Calculated properties

WSb2Se5 (C2) / r²SCAN+rVV10 / ρ: 6.61 g/cc / E_hull (compound itself excluded from the hull): 65 meV atom⁻¹ / atomisation energy per atom: 3.78 eV per atom
BaV2Sb2 (Pmm2) / r2SCAN / cell volume per atom: 26.9 Å³/atom
SrCoSc2S6 (Cm) / r2SCAN / ρ: 3.63 g/cc / E_hull (compound itself excluded from the hull): 76 meV atom⁻¹ / atomisation energy per atom: 4.91 eV per atom / density of states at the Fermi energy: 0.06 per eV per atom
AgInSe2 (P3m1), (10-10) face / r²SCAN+rVV10 (remark: may be polar) / surface energy γ: 0.47 J/m^2
W2Fe6C (Cmmm) / r2SCAN / formation energy per atom: 0.08 eV per atom
NO2 (P1), (111) face / r²SCAN+rVV10 (remark: may be polar) / surface energy γ: 0.28 J/m^2
LaHfSbO5 (C2/m) / r²SCAN+rVV10 / formation energy per atom: -3.01 eV per atom
kalsilite-type KFeSiO4 / r²SCAN+U / magnetic moment per atom: 0.00 μ_B/atom